At the G0W0 from r2SCAN level, Hf₃ZrN (Cm, monoclinic) shows a G0W0 quasiparticle lifetime of electrons 2 eV above the Fermi level of 5.2 fs, a hot-electron inelastic mean free path at 2 eV calculated with G0W0 of 1.1 nm, a hot-electron inelastic mean free path at 5 eV calculated with G0W0 of 0.3 nm, a τ_h at 2 eV (G₀W₀) of 2.9 fs and a hole λ_inel (2 eV, G₀W₀) of 0.5 nm.